Calculated properties

formula	case	method	remark	quadrupole coupling C_Q of ¹⁷O [MHz]	field-gradient asymmetry η
non-crystalline InGaZnO4 formed by cooling at 270 kelvin per picosecond	O atom (of a hydroxyl; neighbours Zn at 2.09 Å (which has 4 O), In at 2.18 Å (5 O), In at 2.23 Å (5 O); H at 1.027 Å; 1.03 Å from the defect) at interstitial H (charge +1; as a hydroxyl; nearest metals In at 2.4 Å, In at 2.6 Å, Zn at 2.8 Å, Zn at 2.8 Å and Ga at 2.8 Å)	LAK on r2SCAN geometries	such values missed their lab check; a learned potential made the glass; the sign means little, as η is near 1	3.41	0.95